DFT results

compound	system	functional	remark	ΔE_seg from a substitutional site in bulk TiSi₂ (negative = attractive) [eV]
substitutional Mo on a Si site at the C54 TiSi₂(001)/Si-terminated 3C-SiC(111) coincidence interface	replacing Si at a distance of 1.3 Å from the interface plane, one solute per 0.59 nm², 3:7 surface-cell ratio, relative rotation 10.7°, SiC under 1.6% and 1% strain, lattice constants a < b < c	r2SCAN meta-GGA	not checked against measurements; an idealized interface, with no sites tried inside the SiC	-2.05
C54 TiSi₂ with Mn substituted on Ti sites at the (113) twin boundary	substituting on the most compressed Ti site, one solute atom per 0.72 nm², with a the shortest axis and c the longest	r2SCAN meta-GGA	not checked against measurements	0.05